Computed values

In7P4As3 in R3m, R3m order with 29% unlike pairs; MS0; formation energy per atom: -0.25 eV per atom